| compound | case | method | remark | initial-state Zn 1s binding energy relative to the average for zinc in the defect-free film [eV] | change in the atom's initial-state Zn 1s binding energy on introducing the defect [eV] |
|---|---|---|---|---|---|
| amorphous InGaZnO4 (cooled at 270 K/ps) | Zn atom (bonded to 4 O; to 5 O without the defect; 2.35 Å from the defect) at an O vacancy (charge 0; the missing O was bonded to 1 In and 3 Zn; nearest metals In at 1.4 Å, Zn at 1.7 Å, Zn at 2.1 Å, Zn at 2.4 Å and Ga at 3.7 Å) | r2SCAN | not checked against measurements; a learned potential made the glass; with the core hole its sign may differ | 0.41 | 0.79 |